Computed values

ordered ZnTe0.5Se0.5 [I-42d, no. 122], hole-type charge carriers | r2SCAN + spin-orbit coupling | thermopower S with 1e+18 carriers/cm³ at 300 K 461 μV K⁻¹ | thermopower S with 1e+19 carriers/cm³ at 300 K 274 μV K⁻¹ | thermopower S with 1e+20 carriers/cm³ at 300 K 120 μV K⁻¹ | thermopower S with 1e+21 carriers/cm³ at 300 K 37 μV K⁻¹